Calculated properties

When a Zn-for-Co substitution (ZnCo) in BaCo2Ge2 in I4/mmm (25% Zn-doped) is calculated with PBEsol+SOC, the density of states within about 0.4 eV of the Fermi energy is 0.742 states/eV per atom, the M_tot per cell is 1.337 μB, the largest atomic spin magnetic moment is 0.649 μB and the maximum absolute site-resolved orbital moment m_orb is 0.063 μB.
When a slab model of the (101) surface of Ca4PtAu (t_film ≈ 12 Å, surface ∥ parent {111}_cubic, outermost Ca → Y) is calculated with HSE06, the computed energy gap is 0.0 eV.
When LaPd6Te2 in I4mm is calculated with PET-MAD-S 1.6 (machine-learned potential), the bulk modulus is 86 GPa.
We ran r2SCAN on CdInGaSiAs4 in I-4 and found that its atomic volume is 25 A^3/atom.
We ran PBEsol on Cu7Al in Fm-3m and found that its density of states within about 0.4 eV of the Fermi energy is 0.292 states/eV per atom.
When a Pt-for-Sc substitution (PtSc) (site 1 of 2) in scandium(III) sulfide in Fddd (1/16 substitution) is calculated with LDA (remark: doubtful: it includes the strain energy of another functional's geometry), the energy of substitution is 5.3 eV.
We ran HSE06 on the (110) surface of Y3Ag8 in C2/m (7.6 Å thin film) and found that its computed energy gap is 0.0 eV.
When a neutral missing Se atom (VSe) (site 1 of 6) in BaB2SiSe6 in P1 (30-atom cell, chemical potentials of the pure elements) is calculated with MS1 (remark: doubtful: it includes the strain energy of another functional's geometry), the defect formation enthalpy ΔHf is 2.0 eV.